CoO2, Pd substituting for Co in a sheet, 1 in 12 by r²SCAN+rVV10 -> work function 8.04 eV